Simulation summary

compound	system	functional	nearest-neighbour distance dNN of Ni (neighbour: Sb), charge 0 [Å]	Ni dopant offset from the lattice site at q = 0 [Å]	nearest-neighbour distance dNN of Ni (neighbour: Sb), charge -1 [Å]	Ni dopant offset from the lattice site at q = -1 [Å]
AlSb (aluminum antimonide)	Ni_Al	DD-RSH-CAM	2.63	0.11	2.65	0.10